DFT results

According to r2SCAN, a Zn atom (bonded to 4 O; 3.66 Å from the defect) at interstitial H (charge -1; as H on metal; nearest metals In at 1.9 Å, In at 2.3 Å, Ga at 3.2 Å, In at 3.2 Å and In at 3.3 Å) in low-density a-InGaZnO4 (ρ = 5.53 g/cm³) (remark: such values missed their lab check; a learned potential made the glass; usually not the lowest form at this charge) has a ⁶⁷Zn NQCC (C_Q) of 13.8 MHz and an electric-field-gradient (EFG) asymmetry η of 0.61. At the HSE06 on r²SCAN geometries level, a Zn atom (bonded to 4 O at 1.94 to 2.09 Å) (the higher in coupling of 2 such) in amorphous In-Zn mixed oxide with a molar In-to-Zn ratio of 1:1 (quenched structure 1, no defects) (remark: such values missed their lab check; a learned potential made the glass) shows a ⁶⁷Zn NQCC (C_Q) of 27.4 MHz. According to r2SCAN, a Zn atom (bonded to 4 O; 3.18 Å from the defect) at interstitial H (charge -1; as H on metal; nearest metals Zn at 1.7 Å, In at 1.9 Å, Zn at 2.5 Å, In at 2.9 Å and Zn at 3.2 Å) in amorphous 1:1:4 indium-gallium-zinc oxide (remark: such values missed their lab check; a learned potential made the glass; usually not the lowest form at this charge) has a ⁶⁷Zn NQCC (C_Q) of 21.0 MHz and an electric-field-gradient (EFG) asymmetry η of 0.73. At the LAK on r²SCAN geometries level, a Zn atom (bonded to 4 O at 1.97 to 2.05 Å) (the lower in coupling of 2 such) in amorphous In-Ga-Zn oxide (In:Ga:Zn = 5:1:6) (defect-free, quenched sample 1) (remark: such values missed their lab check; a learned potential made the glass) shows a ⁶⁷Zn NQCC (C_Q) of -18.7 MHz.